Compound & Symmetry & Method & Atomic volume [Å^3/atom] \\
\hline
tetragonal VPd$_2$Cu & I4/mmm, No. 139 & r2SCAN & 13.8 \\
trigonal K$_2$Al$_2$As$_2$O$_7$ & P$\bar{3}$m1, No. 164 & r2SCAN & 16.3 \\
monoclinic Fe$_2$Pt$_8$In & C2/m, No. 12 & r2SCAN & 15.2 \\
monoclinic Tl$_2$Cr$_2$GeTe$_6$ & C2/m, No. 12 & r2SCAN+rVV10 & 29.4 \\
tetragonal Tl$_2$Ac$_2$Ti$_3$O$_{10}$ & I4/mmm, No. 139 & r2SCAN+rVV10 & 14.0 \\
tetragonal SrCu$_2$BSe$_4$ & I$\bar{4}$2m, No. 121 & r2SCAN & 20.4 \\
tetragonal MgCuGa$_5$ & P4/mmm, No. 123 & r2SCAN & 17.1 \\
tetragonal Sr$_2$Ag$_3$AuIn$_4$ & P$\bar{4}$m2, No. 115 & r2SCAN & 25.4 \\
monoclinic Rb$_2$Y$_2$NpS$_6$ & C2/m, No. 12 & r2SCAN+rVV10 & 29.3 \\
hexagonal ordered Cs$_2$K$_{0.5}$Na$_{0.5}$Sb & P$\bar{6}$m2, No. 187 & r2SCAN+rVV10 & 46.9 \\
triclinic C$_{10}$H$_{16}$N$_4$O$_8$P$_2$ & P$\bar{1}$, No. 2 & r2SCAN+rVV10 & 8.9 \\
monoclinic Li$_5$Mn$_5$O$_{12}$ & C2/m, No. 12 & r2SCAN+U & 9.9 \\